Crystal; Space group; System; Method; Result
CaLu2Ru; P4/mmm; on the lattice of CaY2Ru; r²SCAN; "density of electronic states g(E) within roughly 0.2 eV on either side of the Fermi level 0.633 states/eV per atom; unscreened plasma energy averaged over polarisation directions 3.597 eV; Drude plasma frequency for light polarized in the basal plane 3.131 eV; c-axis Drude plasma frequency 4.382 eV; mean ρ_0 × λ over crystal directions 20.59 10⁻¹⁶ Ω m²; in-plane ρλ product 25.41 10⁻¹⁶ Ω m²"
Nb2Se3; P21/m; on the lattice of Sb2Se3; HLE17; density of electronic states g(E) within roughly 0.2 eV on either side of the Fermi level 0.779 states/eV per atom
AlB2-type TiB2; P6/mmm; -; WC; density of electronic states g(E) within roughly 0.2 eV on either side of the Fermi level 0.135 states/eV per atom
Hf3S2Se3Te; P3m1; -; LDA; density of electronic states g(E) within roughly 0.2 eV on either side of the Fermi level 0.174 states/eV per atom